formula & method & remark & result \\
\hline
BaTiO3/KNbO3 on a (001) Ba0.5Pb0.5Sn0.5Ti0.5O3 substrate & a dielectric-dependent hybrid + spin-orbit coupling & - & hole barrier from BaTiO3 into KNbO3 0.034 eV; theoretical Eg(BaTiO3) 3.131 eV; theoretical Eg(KNbO3) 2.825 eV \\
Al0.125Ga0.875N/Al0.3125Ga0.6875N on GaN(0001) & HSE06 + spin-orbit coupling & this method failed a lab check: barrier for holes & hole barrier from Al0.125Ga0.875N into Al0.3125Ga0.6875N 0.123 eV \\